Calculated properties

crystal  symmetry  case  functional  result  lab value
ε-FeSi  P213  +2.4% uniaxial strain along [001], other dimensions held  CHGNet 0.3.0 (machine-learned potential)  lowest optical-branch frequency at the BZ center (negative for an imaginary mode) 67.07 cm^-1  -
aluminum trichloride (AlCl3)  C2/m  -2.25% biaxial strain parallel to (001), zero out-of-plane strain  PBE+D3(BJ)  lowest optical-branch frequency at the BZ center (negative for an imaginary mode) 119.7 cm^-1; one-third of the trace of the high-frequency dielectric tensor 3.190; directionally averaged long-wavelength refractive index 1.786  unstrained AlCl3 (C2/m): refractive index = 1.56 (at 589 nm)
Ba2CaMoO6  Fm-3m  -  PBEsol  lowest optical-branch frequency at the BZ center (negative for an imaginary mode) -90.39 cm^-1  -
Mg5ZnSe6  P4/mmm  -  PBE+D3  lowest optical-branch frequency at the BZ center (negative for an imaginary mode) -33.65 cm^-1  -
SnCdSSe  -  atomically thin sheet, in-plane strain: +0.8%, biaxial  PBEsol  lowest optical-branch frequency at the BZ center (negative for an imaginary mode) 61.62 cm^-1  -
Cs4AlVP4  I222  -  SevenNet-0 (machine-learned potential)  lowest optical-branch frequency at the BZ center (negative for an imaginary mode) 38.31 cm^-1  -
YAlN2  P-3m1  -  PET-OMat-S (machine-learned potential)  lowest optical-branch frequency at the BZ center (negative for an imaginary mode) 76.92 cm^-1  -
ScInN2  P4/mmm  +1% uniaxial strain along [110], other dimensions held  PBEsol  lowest optical-branch frequency at the BZ center (negative for an imaginary mode) 142.6 cm^-1  -
Ta4C3N  Pm-3m  -  PET-OMAD-S (machine-learned potential)  lowest optical-branch frequency at the BZ center (negative for an imaginary mode) -41.46 cm^-1  -
B2 AlPd  Pm-3m  +1.6% strain along [110], no Poisson relaxation  PBEsol  lowest optical-branch frequency at the BZ center (negative for an imaginary mode) 218.8 cm^-1  -
TiWCoAl5  P4/mmm  -  EAM (force field)  lowest optical-branch frequency at the BZ center (negative for an imaginary mode) 87.94 cm^-1  -
titanium orthosilicate (TiSiO4)  Cmmm  +0.8% biaxial strain parallel to (010)  rigid-ion Morse (force field)  lowest optical-branch frequency at the BZ center (negative for an imaginary mode) -77.29 cm^-1  -